Computed values

r2SCAN predicts that an O atom (neighbours Ga at 1.85 Å (which has 3 O), Ga at 1.86 Å (4 O), Ga at 1.94 Å (4 O); 1.86 Å from the defect) at an O vacancy (charge +1; the missing O was bonded to 3 Ga; nearest metals Ga at 1.6 Å, Ga at 1.9 Å, Ga at 2.4 Å, Zn at 3.5 Å and Zn at 3.7 Å) in Ga-Zn-O in the amorphous phase (Ga:Zn at. ratio 1:2) (remark: a learned potential made the glass; this form is never the stable one in HSE06) has a net s spin on the atom (in its PAW sphere) of 0.008 electrons and a net p spin on the atom (in its PAW sphere) of 0.065 electrons. r2SCAN gives an H atom (neighbours Ga at 1.76 Å (which has 2 O), In at 2.00 Å (5 O), In at 2.35 Å (5 O); nearest O at 2.55 and 2.72 Å) at an O vacancy holding one H (charge 0; as H on metal; the missing O was bonded to 2 In and 1 Ga; nearest metals Ga at 1.9 Å, In at 2.0 Å, In at 2.3 Å, Ga at 3.3 Å and Zn at 3.4 Å) in amorphous In-Ga-Zn oxide (In:Ga:Zn = 3:2:1) (remark: a learned potential made the glass; it may ionize in a larger cell; this form is never the stable one in HSE06) a net s spin on the atom (in its PAW sphere) of 0.021 electrons. HSE06 on r2SCAN geometries gives an In atom (neighbours O at 2.03, 2.11, 2.15, 2.20 and 2.31 Å; H at 2.35 Å; nearest metal Zn at 2.85 Å; 2.35 Å from the defect) at interstitial H (charge 0; as H on metal; nearest metals Zn at 1.8 Å, Zn at 2.0 Å, In at 2.3 Å, In at 3.0 Å and Zn at 3.1 Å) in In-Zn-O in the amorphous phase (In:Zn at. ratio 1:3) (remark: a learned potential made the glass; the structure isn't a minimum in HSE06; this form is never the stable one in HSE06) a net s spin on the atom (in its PAW sphere) of -0.004 electrons, a net p spin on the atom (in its PAW sphere) of -0.004 electrons and a net d spin on the atom (in its PAW sphere) of 0.004 electrons. r2SCAN predicts that an In atom (neighbours O at 2.03, 2.13, 2.23 and 2.26 Å; nearest metal Zn at 2.82 Å; 2.15 Å from the defect) with the most spin in its sphere at an O vacancy (charge +1; the missing O was bonded to 1 In, 1 Ga and 1 Zn; nearest metals In at 2.1 Å, Ga at 2.2 Å, Zn at 2.4 Å, Zn at 3.2 Å and Ga at 3.2 Å) in amorphous In-Ga-Zn oxide (In:Ga:Zn = 1:3:6) (remark: a learned potential made the glass; it may ionize in a larger cell; this form is never the stable one in HSE06) has a net s spin on the atom (in its PAW sphere) of 0.142 electrons, a net p spin on the atom (in its PAW sphere) of 0.083 electrons and a net d spin on the atom (in its PAW sphere) of 0.001 electrons. HSE06 on r2SCAN geometries gives an In atom (neighbours O at 2.02, 2.11, 2.20 and 2.22 Å; nearest metal Zn at 2.77 Å; 1.6 Å from the defect) with the most spin in its sphere at an O vacancy (charge +1; the missing O was bonded to 2 In and 1 Zn; nearest metals In at 1.6 Å, Zn at 2.1 Å, In at 2.5 Å, In at 2.6 Å and Zn at 2.7 Å) in In-Zn-O in the amorphous phase (In:Zn at. ratio 5:1) (remark: a learned potential made the glass; it may ionize in a larger cell; this form is never the stable one in HSE06) a net s spin on the atom (in its PAW sphere) of 0.070 electrons, a net p spin on the atom (in its PAW sphere) of 0.048 electrons and a net d spin on the atom (in its PAW sphere) of 0.009 electrons. LAK on r2SCAN geometries predicts that a Zn atom (neighbours O at 1.88, 1.88 and 1.99 Å; nearest metal Zn at 2.76 Å; 2.18 Å from the defect) at an O vacancy (charge +1; the missing O was bonded to 1 Ga and 3 Zn; nearest metals Ga at 1.7 Å, Zn at 1.9 Å, Zn at 2.2 Å, Zn at 2.7 Å and Zn at 3.3 Å) in Ga-Zn-O in the amorphous phase (Ga:Zn at. ratio 1:5) (remark: a learned potential made the glass; the structure isn't a minimum in HSE06; this form is never the stable one in HSE06) has a net s spin on the atom (in its PAW sphere) of 0.001 electrons, a net p spin on the atom (in its PAW sphere) of 0.009 electrons and a net d spin on the atom (in its PAW sphere) of 0.012 electrons. LAK on r2SCAN geometries predicts that an In atom (neighbours O at 2.09, 2.10, 2.15, 2.29, 2.29 and 2.43 Å; nearest metal Zn at 2.98 Å; 4.87 Å from the defect) at an O vacancy holding one H (charge 0; as H on metal; the missing O was bonded to 2 Ga and 1 Zn; nearest metals Ga at 1.8 Å, Ga at 2.0 Å, Zn at 2.3 Å, In at 3.4 Å and In at 3.9 Å) in amorphous InGaZnO4 of low density (5.24 g/cm³) (remark: a learned potential made the glass; it may ionize in a larger cell; this form is never the stable one in HSE06) has a net s spin on the atom (in its PAW sphere) of 0.003 electrons, a net p spin on the atom (in its PAW sphere) of 0.001 electrons and a net d spin on the atom (in its PAW sphere) of 0.000 electrons. HSE06 on r2SCAN geometries gives an In atom (neighbours O at 2.09, 2.16 and 2.17 Å; nearest metal Zn at 3.15 Å; 2.15 Å from the defect) with the most spin in its sphere at an O vacancy holding one H (charge 0; as H on metal; the missing O was bonded to 2 Ga and 1 Zn; nearest metals Zn at 2.1 Å, In at 2.1 Å, In at 2.5 Å, Ga at 3.2 Å and Ga at 3.6 Å) in a-In–Ga–Zn–O with cation ratio In:Ga:Zn = 2:3:1 (remark: a learned potential made the glass; this form is never the stable one in HSE06) a net s spin on the atom (in its PAW sphere) of 0.214 electrons, a net p spin on the atom (in its PAW sphere) of 0.083 electrons and a net d spin on the atom (in its PAW sphere) of -0.001 electrons. HSE06 on r2SCAN geometries gives an H atom (neighbours Zn at 1.69 Å (which has 4 O), In at 2.04 Å (4 O); nearest O at 2.35 and 2.56 Å) at interstitial H (charge 0; as H on metal; nearest metals Zn at 1.7 Å, In at 2.0 Å, Zn at 3.1 Å, In at 3.2 Å and Ga at 3.3 Å) in a-In–Ga–Zn–O with cation ratio In:Ga:Zn = 2:1:2 (remark: a learned potential made the glass; the structure isn't a minimum in HSE06; this form is never the stable one in HSE06) a net s spin on the atom (in its PAW sphere) of 0.168 electrons. HSE06 on r2SCAN geometries predicts that a Ga atom (neighbours O at 1.82, 1.83 and 1.89 Å; nearest metal Ga at 2.89 Å; 1.87 Å from the defect) at an O vacancy (charge +1; the missing O was bonded to 3 Ga; nearest metals Ga at 1.7 Å, Ga at 1.9 Å, Ga at 2.6 Å, Zn at 3.4 Å and Ga at 3.4 Å) in amorphous In-Ga-Zn oxide (In:Ga:Zn = 1:4:1) (remark: a learned potential made the glass; this form is never the stable one in HSE06) has a net s spin on the atom (in its PAW sphere) of 0.031 electrons, a net p spin on the atom (in its PAW sphere) of 0.057 electrons and a net d spin on the atom (in its PAW sphere) of 0.015 electrons. LAK on r2SCAN geometries predicts that a Ga atom (neighbours O at 1.84, 1.90, 1.91 and 2.18 Å; nearest metal Ga at 2.69 Å; 1.83 Å from the defect) with the most spin in its sphere at an O vacancy (charge +1; the missing O was bonded to 3 Ga; nearest metals Ga at 1.2 Å, Ga at 1.8 Å, Ga at 3.3 Å, Ga at 3.6 Å and Ga at 3.6 Å) in In-Ga-O in the amorphous phase (In:Ga at. ratio 1:5) (remark: a learned potential made the glass; this form is never the stable one in HSE06) has a net s spin on the atom (in its PAW sphere) of 0.084 electrons, a net p spin on the atom (in its PAW sphere) of 0.067 electrons and a net d spin on the atom (in its PAW sphere) of 0.008 electrons. LAK on r2SCAN geometries gives an O atom (neighbours Ga at 1.87 Å (which has 4 O), Ga at 1.96 Å (3 O), Zn at 2.05 Å (4 O), Zn at 2.08 Å (4 O); 2.88 Å from the defect) at an O vacancy (charge +1; the missing O was bonded to 1 Ga and 2 Zn; nearest metals Ga at 1.7 Å, Zn at 2.0 Å, Zn at 2.1 Å, Zn at 2.9 Å and Zn at 3.8 Å) in Ga-Zn-O in the amorphous phase (Ga:Zn at. ratio 1:1) (remark: a learned potential made the glass; this form is never the stable one in HSE06) a net s spin on the atom (in its PAW sphere) of 0.004 electrons and a net p spin on the atom (in its PAW sphere) of 0.040 electrons. HSE06 on r2SCAN geometries predicts that a Ga atom (neighbours O at 1.91, 1.91, 1.91 and 1.92 Å; nearest metal Ga at 2.90 Å; 1.66 Å from the defect) at an O vacancy (charge +1; the missing O was bonded to 3 Ga; nearest metals Ga at 1.7 Å, Ga at 2.0 Å, Ga at 2.3 Å, Ga at 3.3 Å and Ga at 3.3 Å) in Ga2O3 in the amorphous phase (remark: a learned potential made the glass; this form is never the stable one in HSE06) has a net s spin on the atom (in its PAW sphere) of 0.034 electrons, a net p spin on the atom (in its PAW sphere) of 0.047 electrons and a net d spin on the atom (in its PAW sphere) of 0.018 electrons. LAK on r2SCAN geometries gives an In atom (neighbours O at 2.10, 2.11, 2.27 and 2.31 Å; nearest metal Zn at 3.11 Å; 1.95 Å from the defect) with the most spin in its sphere at an O vacancy (charge +1; the missing O was bonded to 2 In and 2 Zn; nearest metals In at 2.0 Å, Zn at 2.0 Å, In at 2.5 Å, Zn at 2.6 Å and Zn at 3.5 Å) in amorphous In-Ga-Zn oxide (In:Ga:Zn = 1:1:2) (remark: a learned potential made the glass; this form is never the stable one in HSE06) a net s spin on the atom (in its PAW sphere) of 0.160 electrons, a net p spin on the atom (in its PAW sphere) of 0.119 electrons and a net d spin on the atom (in its PAW sphere) of -0.005 electrons. HSE06 on r2SCAN geometries predicts that an H atom (neighbours Zn at 1.82 Å (which has 4 O), Zn at 1.82 Å (4 O); nearest O at 2.35 and 2.65 Å) at interstitial H (charge 0; as H on metal; nearest metals Zn at 1.8 Å, Zn at 1.8 Å, Zn at 2.9 Å, Zn at 3.1 Å and In at 3.6 Å) in amorphous In-Zn oxide (In:Zn = 1:1) (remark: a learned potential made the glass; this form is never the stable one in HSE06) has a net s spin on the atom (in its PAW sphere) of 0.223 electrons. HSE06 on r2SCAN geometries predicts that an H atom (neighbours Zn at 1.67 Å (which has 4 O), In at 1.94 Å (4 O); nearest O at 2.53 and 2.73 Å; H at 2.11 Å) at an O vacancy holding two H (charge +1; as two H on metals; the missing O was bonded to 1 In, 1 Ga and 2 Zn; nearest metals In at 1.8 Å, Zn at 2.2 Å, Zn at 2.2 Å, Ga at 2.3 Å and Zn at 3.5 Å) in a-In–Ga–Zn–O with cation ratio In:Ga:Zn = 2:1:1 (remark: a learned potential made the glass; the structure isn't a minimum in HSE06; this form is never the stable one in HSE06) has a net s spin on the atom (in its PAW sphere) of 0.151 electrons. r2SCAN predicts that an In atom (neighbours O at 2.07, 2.13, 2.20 and 2.41 Å; nearest metal In at 3.06 Å; 1.82 Å from the defect) with the most spin in its sphere at an O vacancy (charge +1; the missing O was bonded to 3 In and 1 Zn; nearest metals In at 1.8 Å, In at 2.2 Å, Zn at 2.2 Å, In at 2.8 Å and In at 3.6 Å) in In-Zn-O in the amorphous phase (In:Zn at. ratio 2:1) (remark: a learned potential made the glass; it may ionize in a larger cell; this form is never the stable one in HSE06) has a net s spin on the atom (in its PAW sphere) of 0.115 electrons, a net p spin on the atom (in its PAW sphere) of 0.059 electrons and a net d spin on the atom (in its PAW sphere) of 0.005 electrons. LAK on r2SCAN geometries gives an In atom (neighbours O at 2.14, 2.16, 2.18, 2.30, 2.39 and 2.54 Å; nearest metal In at 3.04 Å; 4.88 Å from the defect) at an O vacancy (charge +1; the missing O was bonded to 3 In and 1 Ga; nearest metals In at 2.0 Å, In at 2.2 Å, In at 2.3 Å, Ga at 2.9 Å and Zn at 3.2 Å) in a-In–Ga–Zn–O with cation ratio In:Ga:Zn = 3:1:2 (remark: a learned potential made the glass; this form is never the stable one in HSE06) a net s spin on the atom (in its PAW sphere) of 0.002 electrons, a net p spin on the atom (in its PAW sphere) of 0.000 electrons and a net d spin on the atom (in its PAW sphere) of 0.000 electrons. r2SCAN predicts that an H atom (neighbours In at 1.86 Å (which has 5 O), In at 1.90 Å (5 O); nearest O at 2.35 and 2.46 Å) at an O vacancy holding one H (charge 0; as H on metal; the missing O was bonded to 3 In and 1 Ga; nearest metals In at 1.8 Å, In at 1.9 Å, In at 2.5 Å, In at 3.3 Å and In at 3.4 Å) in a-In–Ga–Zn–O with cation ratio In:Ga:Zn = 4:1:1 (remark: a learned potential made the glass; it may ionize in a larger cell; this form is never the stable one in HSE06) has a net s spin on the atom (in its PAW sphere) of 0.005 electrons. LAK on r2SCAN geometries predicts that an O atom (neighbours Ga at 1.83 Å (which has 3 O), Zn at 1.88 Å (5 O), In at 2.25 Å (6 O); 2.89 Å from the defect) at an O vacancy (charge +1; the missing O was bonded to 2 Ga and 1 Zn; nearest metals Ga at 1.7 Å, Ga at 1.7 Å, Zn at 2.6 Å, Ga at 3.3 Å and Zn at 3.5 Å) in a-In–Ga–Zn–O with cation ratio In:Ga:Zn = 1:3:2 (remark: a learned potential made the glass; this form is never the stable one in HSE06) has a net s spin on the atom (in its PAW sphere) of 0.004 electrons and a net p spin on the atom (in its PAW sphere) of 0.051 electrons. r2SCAN gives a Ga atom (neighbours O at 1.92, 1.96, 1.98, 2.00, 2.00 and 2.05 Å; nearest metal Ga at 2.86 Å; 4.53 Å from the defect) at an O vacancy (charge +1; the missing O was bonded to 2 In and 1 Ga; nearest metals Ga at 1.9 Å, In at 2.1 Å, In at 2.7 Å, Ga at 3.5 Å and Ga at 3.5 Å) in In-Ga-O in the amorphous phase (In:Ga at. ratio 1:2) (remark: a learned potential made the glass; this form is never the stable one in HSE06) a net s spin on the atom (in its PAW sphere) of 0.002 electrons, a net p spin on the atom (in its PAW sphere) of 0.000 electrons and a net d spin on the atom (in its PAW sphere) of 0.000 electrons. r2SCAN predicts that an In atom (neighbours O at 2.12, 2.28, 2.28, 2.33 and 2.42 Å; nearest metal Ga at 2.97 Å; 2.02 Å from the defect) with the most spin in its sphere at an O vacancy (charge +1; the missing O was bonded to 4 In; nearest metals In at 2.0 Å, In at 2.2 Å, In at 2.3 Å, In at 3.0 Å and Ga at 3.2 Å) in In-Ga-O in the amorphous phase (In:Ga at. ratio 3:1) (remark: a learned potential made the glass; it may ionize in a larger cell; this form is never the stable one in HSE06) has a net s spin on the atom (in its PAW sphere) of 0.167 electrons, a net p spin on the atom (in its PAW sphere) of 0.063 electrons and a net d spin on the atom (in its PAW sphere) of -0.001 electrons. HSE06 on r2SCAN geometries predicts that an O atom (neighbours Zn at 1.91 Å (which has 4 O), Zn at 1.92 Å (3 O), In at 2.07 Å (5 O); 2.58 Å from the defect) at interstitial H (charge 0; as H on metal; nearest metals Zn at 1.7 Å, Zn at 1.8 Å, Ga at 2.9 Å, In at 3.0 Å and Zn at 3.1 Å) in a-In–Ga–Zn–O with cation ratio In:Ga:Zn = 5:1:6 (remark: a learned potential made the glass; the structure isn't a minimum in HSE06; this form is never the stable one in HSE06) has a net s spin on the atom (in its PAW sphere) of 0.003 electrons and a net p spin on the atom (in its PAW sphere) of 0.124 electrons. LAK on r2SCAN geometries predicts that an H atom (neighbours Ga at 1.56 Å (which has 3 O), Zn at 1.95 Å (4 O); nearest O at 2.40 and 2.62 Å) at an O vacancy holding one H (charge 0; as H on metal; the missing O was bonded to 2 Ga and 1 Zn; nearest metals Zn at 1.6 Å, Ga at 1.9 Å, Ga at 2.2 Å, Zn at 3.3 Å and Zn at 3.6 Å) in Ga-Zn-O in the amorphous phase (Ga:Zn at. ratio 2:1) (remark: a learned potential made the glass; this form is never the stable one in HSE06) has a net s spin on the atom (in its PAW sphere) of 0.002 electrons. r2SCAN gives an O atom (neighbours Zn at 1.91 Å (which has 3 O), Zn at 1.92 Å (5 O), Zn at 1.96 Å (5 O), Zn at 2.36 Å (4 O); 2.6 Å from the defect) at interstitial H (charge 0; as H on metal; nearest metals Zn at 1.7 Å, Zn at 1.8 Å, Zn at 2.1 Å, Zn at 3.5 Å and Ga at 3.5 Å) in a-In–Ga–Zn–O with cation ratio In:Ga:Zn = 2:1:3 (remark: a learned potential made the glass; the structure isn't a minimum in HSE06; this form is never the stable one in HSE06) a net s spin on the atom (in its PAW sphere) of 0.003 electrons and a net p spin on the atom (in its PAW sphere) of 0.105 electrons. LAK on r2SCAN geometries predicts that a Ga atom (neighbours O at 1.82, 1.85, 1.86 and 1.86 Å; nearest metal Zn at 2.81 Å; 2.31 Å from the defect) at interstitial H (charge 0; as H on metal; nearest metals Zn at 1.7 Å, Ga at 2.3 Å, Ga at 2.6 Å, Ga at 2.9 Å and Ga at 3.0 Å) in a-In–Ga–Zn–O with cation ratio In:Ga:Zn = 1:2:1 (remark: a learned potential made the glass; this form is never the stable one in HSE06) has a net s spin on the atom (in its PAW sphere) of -0.004 electrons, a net p spin on the atom (in its PAW sphere) of -0.006 electrons and a net d spin on the atom (in its PAW sphere) of 0.001 electrons. LAK on r2SCAN geometries gives an In atom (neighbours O at 2.09, 2.09, 2.10, 2.16 and 2.21 Å; nearest metal Zn at 3.09 Å; 4.26 Å from the defect) at an O vacancy holding one H (charge 0; as H on metal; the missing O was bonded to 2 In, 1 Ga and 1 Zn; nearest metals In at 2.0 Å, In at 2.1 Å, In at 2.5 Å, Zn at 2.6 Å and Ga at 3.2 Å) in a-In–Ga–Zn–O with cation ratio In:Ga:Zn = 3:1:1 (remark: a learned potential made the glass; this form is never the stable one in HSE06) a net s spin on the atom (in its PAW sphere) of 0.001 electrons, a net p spin on the atom (in its PAW sphere) of 0.001 electrons and a net d spin on the atom (in its PAW sphere) of 0.000 electrons. r2SCAN gives a Ga atom (neighbours O at 1.78, 1.85, 1.86 and 1.88 Å; nearest metal Ga at 3.05 Å; 2.3 Å from the defect) at an O vacancy holding two H (charge +1; as unbonded H and H on metal; the missing O was bonded to 3 Ga; nearest metals Ga at 1.7 Å, Ga at 2.1 Å, Ga at 2.5 Å, Ga at 3.0 Å and Ga at 3.4 Å) in amorphous Ga-Zn oxide (Ga:Zn = 5:1) (remark: a learned potential made the glass; this form is never the stable one in HSE06) a net s spin on the atom (in its PAW sphere) of -0.006 electrons, a net p spin on the atom (in its PAW sphere) of -0.006 electrons and a net d spin on the atom (in its PAW sphere) of 0.006 electrons. r2SCAN gives an O atom (neighbours Zn at 2.05 Å (which has 5 O), Zn at 2.21 Å (4 O), In at 2.23 Å (6 O), In at 2.37 Å (6 O); 2.5 Å from the defect) at interstitial H (charge 0; as H on metal; nearest metals Zn at 1.7 Å, In at 2.2 Å, Zn at 2.6 Å, Ga at 3.0 Å and Ga at 3.2 Å) in a-In–Ga–Zn–O with cation ratio In:Ga:Zn = 5:1:3 (remark: a learned potential made the glass; the structure isn't a minimum in HSE06; this form is never the stable one in HSE06) a net s spin on the atom (in its PAW sphere) of 0.005 electrons and a net p spin on the atom (in its PAW sphere) of 0.131 electrons. r2SCAN gives a Zn atom (neighbours O at 1.91, 1.92 and 1.95 Å; nearest metal In at 2.84 Å; 1.73 Å from the defect) at an O vacancy (charge +1; the missing O was bonded to 2 In and 1 Zn; nearest metals Zn at 1.7 Å, In at 1.8 Å, In at 2.3 Å, In at 3.3 Å and Zn at 3.6 Å) in amorphous In-Zn oxide (In:Zn = 1:2) (remark: a learned potential made the glass; this form is never the stable one in HSE06) a net s spin on the atom (in its PAW sphere) of 0.028 electrons, a net p spin on the atom (in its PAW sphere) of 0.048 electrons and a net d spin on the atom (in its PAW sphere) of 0.013 electrons. HSE06 on r2SCAN geometries gives an In atom (neighbours O at 2.16, 2.16, 2.17 and 2.17 Å; nearest metal In at 3.14 Å; 1.96 Å from the defect) with the most spin in its sphere at an O vacancy (charge +1; the missing O was bonded to 3 In; nearest metals In at 2.0 Å, In at 2.1 Å, In at 2.5 Å, In at 3.4 Å and In at 3.7 Å) in amorphous In2O3 (remark: a learned potential made the glass; this form is never the stable one in HSE06) a net s spin on the atom (in its PAW sphere) of 0.075 electrons, a net p spin on the atom (in its PAW sphere) of 0.062 electrons and a net d spin on the atom (in its PAW sphere) of 0.007 electrons.